Crystal, Case, Theory, Remark, Result
glassy In₂O₃, "O atom (bonded to 3 In; 3.51 Å from the defect) at an O vacancy holding one H (charge -1; as H on metal; the missing O was bonded to 3 In; nearest metals In at 2.1 Å, In at 2.4 Å, In at 2.5 Å, In at 3.2 Å and In at 3.6 Å)", r²SCAN, "not checked against measurements; a learned potential made the glass; it may ionize in a larger cell; metals trap two of the electrons, and in HSE06 such forms are almost never as stable as charge +1; includes a lasting rearrangement of the glass; without the cell's charged background, about 0.2 eV higher per unit of positive charge; with the core hole its sign may differ", "initial-state O 1s core-level binding energy shift relative to the O average in the defect-free film -0.10 eV; initial-state contribution to the O 1s binding energy shift, referenced to the same atom with no defect present -0.02 eV"
bare NiAl(110) surface, -, RPBE ΔSCF on r2SCAN+rVV10 geometries, "its lab check passed, but had no case like this; its calibration, in a metal, may not carry over", "Al 2p3/2 XPS peak position in the bulk (interior line, binding energy from the Fermi level, calibrated to one measured peak) 72.48 eV"